DFT results

CdMnCl4, sheet, +1% uniaxial strain in its plane, at right angles to a shortest lattice vector by PBE -> total magnetic moment per atom 0.83 μB/atom
Ge1 O4 Si1 (C2/m, monoclinic), under 3 GPa pressure by vdW-DF-cx -> conduction-band effective mass 0.38 m0
K4AgAuBi2 (C2/m), -1% biaxial strain in the (100) plane by PBEsol -> conduction-band effective mass 0.39 m0
N2 Nb1 Ta1 (Cm, monoclinic) by PBEsol (remark: without LO-TO splitting) -> highest Γ-point phonon frequency 610 cm⁻¹
N6 Nb5 (P63/mcm, hexagonal), under biaxial strain of -1.5% in the (0001) plane by MACE-MPA-0 (machine-learned potential) -> E_strain 9.214 meV per atom, avg. in-plane stress (+ = tension) -8.884 GPa
WMoN2 (P-6m2), +1.2% shear strain between [1-100] and [0001] by optB88-vdW -> density of states within about 0.2 eV of the Fermi energy 0.435 states/eV per atom
Ag1 Na1 S1 (Pnma, orthorhombic), under 2 GPa pressure by PBE -> atomic volume 18.9 Å³/atom
tetragonal tungstic oxide (P4/nmm, tetragonal), uniaxially strained by +2.25% along [001] by GW (G₀W₀@PBE) -> theoretical minimum direct energy gap 1.175 eV [experiment: unstrained WO3 (P21/c): smallest direct gap = 3.5 eV (direct optical gap, photoelectrochemical)]
TaNb3Bi4 (Pmm2), +2% uniaxial strain along [001] by PBE -> maximum distance from Bi to its first-shell neighbors 2.900 angstrom, average transverse strain -0.603 %
B2 VMn, +5.4% shear deformation between [001] and [110] by WC (remark: doubtful) -> density of states within about 0.2 eV of the Fermi energy 0.366 states/eV per atom
Al2 Cu1 Ni1 (P2/m, monoclinic), under biaxial strain of +0.5% in the (001) plane by PET-OMat-S (machine-learned potential) -> atomic volume 13.1 Å³/atom
K2 O7 S2 V1 (P21212, orthorhombic) by PBE+U -> lattice constant a 8.179 angstrom, unit cell dimension b 8.976 angstrom, length of lattice vector c 5.398 angstrom
O6 Si2 Sn1 (C222, orthorhombic) by LDA -> atomic volume 15.9 Å³/atom
cesium hexabromoselenate (Fm-3m, cubic), uniaxially strained by +2.4% along [111] by PBE -> atomic volume 38.8 Å³/atom
Cu2 Ga2 S1 Se3 (P3m1, trigonal) by optB88-vdW -> ΔH_f -0.28 eV per atom
Hf2 N5 Ti3 (C2/m, monoclinic) by rSCAN -> density of states within about 0.2 eV of the Fermi energy 0.376 states/eV per atom
Cd1 O8 Rh4 Zn1 (F-43m, cubic) by WC -> theoretical band gap E_g 0.70 eV
Al1 Ga1 N2 (Cm, monoclinic), uniaxially strained by +1% along [010] by GLLB-SC -> conduction-band effective mass 0.27 m0
Cr1 Mo1 N2 (P3m1, trigonal) by PBE -> density of states within about 0.2 eV of the Fermi energy 0.581 states/eV per atom, spin polarization near the Fermi level 39.40 %, largest single-site spin moment (m_max) 2.003 μ_B
Fe1 Mn1 Ni1 Pt1 (Pmmm, orthorhombic), under biaxial strain of +3% in the (010) plane by PBEsol (remark: not the ground state; doubtful) -> E_strain 17.20 meV per atom
Ti2NbCo8Cu (Pmm2), -1% biaxial strain in the (001) plane by r²SCAN -> density of states within about 0.4 eV of the Fermi energy 1.262 states/eV per atom, E_strain 2.843 meV per atom, avg. in-plane stress (+ = tension) -3.849 GPa
zinc-blende cadmium(II) sulfide by rVV10 -> theoretical minimum direct energy gap 0.770 eV [experiment: band gap = 2.42 eV (sphalerite, 298 K)]
Al8 Cu2 Pt1 Ru1 (C222, orthorhombic), under biaxial strain of -0.75% in the (001) plane by LDA -> density of states within about 0.4 eV of the Fermi energy 0.415 states/eV per atom, E_strain 0.962 meV per atom, avg. in-plane stress (+ = tension) -1.722 GPa
Al1 Ga1 N5 Sc3 (R3m, rhombohedral) by PBE -> directionally averaged hole effective mass (harmonic mean) 0.659 m0, Hill-averaged shear modulus G_H 120.0 GPa, Hill-averaged Young's modulus 301.9 GPa, elastic stiffness coefficient c11 414.1 GPa, elastic stiffness coefficient c12 123.6 GPa